Simulation summary

formula  symmetry  functional  remark  magnetic moment [μB/atom]
CaC  C2/m  rev-vdW-DF2  -  0.00
geikielite (MgTiO3)  R-3  HSEsol  -  0.00
Ti₁₆GeSi₃₁  C2  DFT-r2SCAN  -  0.00
Sn11ReO24  Pmmm  DFT-r2SCAN  -  0.00
ZrVGe  I4/mmm  DFT-r2SCAN  -  0.00
Ra₂VO₄  I4/mmm  r2SCAN+U  -  0.00
ThTaGe2  Pnma  r2SCAN+rVV10  -  0.00
URuGa  P6̄2m  DFT-r2SCAN  -  0.68
AgZn₂AlO₄  I4̄2m  r2SCANh  -  0.00
Al₂₄RuB₇N₃₂  P1  DFT-r2SCAN  the magnetic order is undecided  0.02
LiEu₄B₃N₆  Im3̄m  DFT-r2SCAN  -  2.00
La9Ni5O19  Pmma  DFT-r2SCAN  -  0.00